DFT results

interstitial-type O defect near the boundary of non-crystalline Al2O3 on non-crystalline In3GaZn2O8, depth of 1.3 Å in amorphous Al2O3 from interface 1, 2 O neighbor(s) in charge state +2, 3 Al neighbor(s) in charge state -2
functional: r²SCAN
remark: one site in one model; a metastable level in HSE06; the glass itself may hold the carrier; includes a wider rearrangement of the stack; the defect moves or rebonds away from this site; not converged with the cell's size; its depth differs with its charge; the same calculation in HSE06 missed its lab check
thermodynamic transition level ε(0/-1) relative to the valence band maximum of amorphous In3GaZn2O8: 0.92 eV

In_Hf defect near the interface between amorphous HfO2 and the amorphous In3GaZn2O8 beneath it, 2.1 Å deep in the a-HfO2 layer measured from interface 2, bonded to 7 O
functional: HSE
remark: one site in one model; involves a charge at which the stack's own anions bond to each other; this method missed its lab check
thermodynamic transition level ε(+1/-1) relative to the valence band maximum of amorphous In3GaZn2O8: 1.22 eV
E_CBM(a-In3GaZn2O8) − ε(+1/-1): 1.04 eV
thermodynamic transition level ε(+1/-1) relative to the valence band maximum of amorphous HfO2: 1.16 eV
E_CBM(a-HfO2) − ε(+1/-1): 4.39 eV